Calculated properties

Crystal & System & Theory & Remark & Result \\
\hline
H_fcc/Ru(0001) at θ_H = 1 & Si atom (in C9H24NO3Si, which has no bond to the surface; bonded to 3 O and C) of reacted (3-aminopropyl)triethoxysilane (turned into C9H24NO3Si (with H from the slab, with no bond to the surface)), at a coverage of 0.63/nm² & r2SCAN ΔSCF on r2SCAN+rVV10 geometries & not checked against measurements; other products may be lower; the hole is probably overscreened in this small cell & core-level Si 2p3/2 binding-energy shift (relative to Si bonded to 3 O and C in gaseous APTES, after adding the adsorbate-free surface's work function) 0.80 eV; final-state (screening) part of the Si 2p3/2 shift (relative to Si bonded to 3 O and C in gaseous APTES, after adding the adsorbate-free surface's work function) -1.11 eV \\
bare ($\bar{1}$11) surface of monoclinic HfO$_{2}$ & Si atom (in H6NSi2; bonded to 3 H and N; one of 2 alike) of reacted trisilylamine (split into SiH3 (on O) and H6NSi2 (on Hf)), at a coverage of 0.76/nm² & PBEsol ΔSCF on r2SCAN+rVV10 geometries & not checked against measurements; other products may be lower & core-level Si 2p3/2 binding-energy shift (relative to Si bonded to 3 H and N in gaseous SiH3(NSi2H6)) -1.18 eV \\
α-cristobalite SiO2(101) with 4.9 single silanols per nm² & Si atom (in C3H10NOSi; bonded to O, N and C, and to O of the surface) of the adsorbed product of the step O-SiMe2(NMe2)* + H2O → O-SiMe(NMe2)(OH)* + CH4 (earlier: SiMe2(NMe2)2 binds at O-H and loses NMe2 as HNMe2), coverage 0.61 per nm² & PBEsol ΔSCF on r2SCAN+rVV10 geometries & not checked against measurements; the product may have lower forms & core-level Si 2p3/2 binding-energy shift (relative to Si bonded to 2 N and 2 C in gaseous SiMe2(NMe2)2) 1.45 eV \\
clean Cu(111) & Si atom (bonded to 3 H, and to 2 Cu of the surface; one of 2 alike) of intact adsorbed Si3H8, at a coverage of 1.14/nm² & RPBE ΔSCF on r2SCAN+rVV10 geometries & not checked against measurements; partly dissociated, with a bond stretched by over 18% & core-level Si 2p3/2 binding-energy shift (relative to Si bonded to 3 H and Si in gaseous Si3H8, after adding the adsorbate-free surface's work function) -1.98 eV \\
pristine RuAl (110) facet & Si atom (bonded to H and 3 N) of intact adsorbed SiH(NMe2)3, at a coverage of 1.00/nm² & r2SCAN ΔSCF on r2SCAN+rVV10 geometries & not checked against measurements; at best metastable, as a reacted form is lower; the hole is probably overscreened in this small cell & core-level Si 2p3/2 binding-energy shift (relative to Si bonded to H and 3 N in gaseous SiH(NMe2)3, after adding the adsorbate-free surface's work function) 0.52 eV; final-state (screening) part of the Si 2p3/2 shift (relative to Si bonded to H and 3 N in gaseous SiH(NMe2)3, after adding the adsorbate-free surface's work function) -1.96 eV \\
hydroxylated monoclinic ZrO2(-111), with 4.5 bridging OH per nm² & Si atom (in Cl3Si; bonded to 3 Cl, and to O of the surface) of the adsorbed product of the step O-H* + SiCl4 → O-SiCl3* + HCl, coverage 0.75 per nm² & PBEsol ΔSCF on r2SCAN+rVV10 geometries & not checked against measurements; the product may have lower forms & core-level Si 2p3/2 binding-energy shift (relative to Si bonded to 4 Cl in gaseous SiCl4) -2.21 eV \\
amorphous Al2O3 with 7.2 OH per nm² & Si atom (bonded to 4 Cl, and to O of the surface) of intact adsorbed SiCl4, coverage 0.90 per nm² & r2SCAN ΔSCF on r2SCAN+rVV10 geometries & not checked against measurements; one small patch, and a learned potential made the glass; the surface is metastable, as it has a lower form; a bond of the surface opens & core-level Si 2p3/2 binding-energy shift (relative to Si bonded to 4 Cl in gaseous SiCl4) -1.54 eV; initial-state part of the Si 2p3/2 shift (relative to Si bonded to 4 Cl in gaseous SiCl4) -0.58 eV; final-state (screening) part of the Si 2p3/2 shift (relative to Si bonded to 4 Cl in gaseous SiCl4) -0.96 eV \\
bare Si(100) in the p(2×2) buckled-dimer reconstruction & Si atom (in Cl5Si2; bonded to 3 Cl and Si) of reacted Si2Cl6 (split into Cl5Si2 (on Si) and Cl (on Si)), at a coverage of 0.85/nm² & r2SCAN ΔSCF on r2SCAN+rVV10 geometries & not checked against measurements; other products may be lower & core-level Si 2p3/2 binding-energy shift (relative to Si bonded to 3 Cl and Si in gaseous Si2Cl6) -1.30 eV; initial-state part of the Si 2p3/2 shift (relative to Si bonded to 3 Cl and Si in gaseous Si2Cl6) 0.23 eV; final-state (screening) part of the Si 2p3/2 shift (relative to Si bonded to 3 Cl and Si in gaseous Si2Cl6) -1.53 eV \\
adsorbate-free (111) surface of CoSi$_{2}$ with Si/Co/Si as its top three atomic layers & Si atom (bonded to 2 H and 2 N, and to Co of the surface) of intact adsorbed SiH2(NEt2)2, at a coverage of 0.91/nm² & PBEsol ΔSCF on r2SCAN+rVV10 geometries & not checked against measurements; partly dissociated, with a bond stretched by over 18%; at best metastable, as a reacted form is lower & core-level Si 2p3/2 binding-energy shift (relative to Si bonded to 2 H and 2 N in gaseous SiH2(NEt2)2, after adding the adsorbate-free surface's work function) -0.94 eV \\
clean Mo(110) & Si atom (in SiH2; bonded to 2 H, and to 4 Mo of the surface) of the adsorbed product of the step SiH3* → SiH2* + H* (earlier: SiH4 dissociates at its bond to H), at a coverage of 0.89/nm² & PBEsol ΔSCF on r2SCAN+rVV10 geometries & not checked against measurements; the product may have lower forms & core-level Si 2p3/2 binding-energy shift (relative to Si bonded to 4 H in gaseous SiH4, after adding the adsorbate-free surface's work function) -3.07 eV \\
bare amorphous InGaZnO$_{4}$ substrate & Si atom (bonded to 3 H and N, and to O of the surface) of intact adsorbed SiH3(NMe2), at a coverage of 0.86/nm² & PBEsol ΔSCF on r2SCAN+rVV10 geometries & not checked against measurements; one small patch, and a learned potential made the glass; at best metastable, as a reacted form is lower & core-level Si 2p3/2 binding-energy shift (relative to Si bonded to 3 H and N in gaseous SiH3(NMe2)) -0.10 eV \\
bare, unpassivated NiSi(010) (space group No. 62, Pnma setting, b shortest) & Si atom (in ClSi; bonded to Cl, and to Ni and 2 Si of the surface) of reacted SiCl2 (split into ClSi (on Ni and Si) and Cl (on Si)), at a coverage of 0.89/nm² & RPBE ΔSCF on r2SCAN+rVV10 geometries & not checked against measurements; the thin slab distorts; the surface is metastable, as it has a lower form; other products may be lower & core-level Si 2p3/2 binding-energy shift (relative to Si bonded to 2 Cl in gaseous SiCl2, after adding the adsorbate-free surface's work function) -4.73 eV \\
(2×2) phase of fcc-site O on Ir(111) at 1/4 ML coverage & Si atom (in SiH2; bonded to 2 H, and to O and Ir of the surface) of reacted SiH4 (split into SiH2 (on Ir and O) and 2 × H (on Ir)), at a coverage of 0.98/nm² & RPBE ΔSCF on r2SCAN+rVV10 geometries & not checked against measurements; other products may be lower & core-level Si 2p3/2 binding-energy shift (relative to Si bonded to 4 H in gaseous SiH4, after adding the adsorbate-free surface's work function) -1.56 eV \\
pristine NiAl (110) facet & Si atom (bonded to 2 Ni and Al of the surface) of reacted SiI4 (split into Si (on Al and Ni) and 4 × I (on Al and Ni)), at a coverage of 1.08/nm² & r2SCAN ΔSCF on r2SCAN+rVV10 geometries & not checked against measurements; other products may be lower & core-level Si 2p3/2 binding-energy shift (relative to Si bonded to 4 I in gaseous SiI4, after adding the adsorbate-free surface's work function) -5.39 eV; initial-state part of the Si 2p3/2 shift (relative to Si bonded to 4 I in gaseous SiI4, after adding the adsorbate-free surface's work function) -2.57 eV; final-state (screening) part of the Si 2p3/2 shift (relative to Si bonded to 4 I in gaseous SiI4, after adding the adsorbate-free surface's work function) -2.82 eV \\
bare Ge(100) in the p(2×2) buckled-dimer reconstruction & Si atom (in Cl2HSi; bonded to H and 2 Cl, and to Ge of the surface) of reacted SiHCl3 (split into Cl2HSi (on Ge) and Cl (on Ge)), at a coverage of 0.78/nm² & PBEsol ΔSCF on r2SCAN+rVV10 geometries & not checked against measurements; other products may be lower & core-level Si 2p3/2 binding-energy shift (relative to Si bonded to H and 3 Cl in gaseous SiHCl3) -3.04 eV \\
β-Si$_{3}$N$_{4}$(0001) termination carrying 6.0 NH$_{2}$ + 6.0 NH per nm² & Si atom (bonded to 2 Cl, and to N of the surface) of intact adsorbed SiCl2, at a coverage of 0.67/nm² & PBEsol ΔSCF on r2SCAN+rVV10 geometries & not checked against measurements; at best metastable, as a reacted form is lower & core-level Si 2p3/2 binding-energy shift (relative to Si bonded to 2 Cl in gaseous SiCl2) -3.99 eV \\
bare C54-TiSi2(001) & Si atom (bonded to 3 H, and to Si and Ti of the surface) of intact adsorbed Si2H6, coverage 0.64 per nm² & PBEsol ΔSCF on r2SCAN+rVV10 geometries & not checked against measurements; the thin slab distorts; the surface is metastable, as it has a lower form; partly dissociated, with a bond stretched by over 18%; at best metastable, as a reacted form is lower & core-level Si 2p3/2 binding-energy shift (relative to Si bonded to 3 H and Si in gaseous Si2H6, after adding the adsorbate-free surface's work function) -2.81 eV \\